First-principles data

[r²SCAN] Sc₂SiTe (space group I4₁/amd): energy of formation = -1.02 eV per atom
[r2SCAN+rVV10] SnIrSe (space group P21/c): volume = 20.3 Å³ per atom
[HSE06 with spin-orbit coupling where it matters, over all directions] BaMgO2 (space group Cmcm): mean electron mass = 0.55 electron masses
[r2SCANh] Hf₂ZrN₄ (space group C2/m): volume = 13.3 Å³ per atom
[r²SCAN] WMo (space group Fd-3m), (110) surface: adsorption energy of H by r2SCAN = -0.83 eV, adsorption energy of OH by r2SCAN = -1.49 eV, adsorption energy of H less that of OH by r2SCAN = 0.66 eV
[PBEsol] Ni₅GeP (space group P4/mmm): density = 8.43 g/cm³, energy above competing phases = 4 meV/atom, states at Fermi level = 0.63 per eV per atom
[HSE06] LiScSeS (space group P3m1): computed band gap = 2.62 eV
[r2SCAN+rVV10] La5AgTe4 (space group Immm): energy of formation = -1.49 eV per atom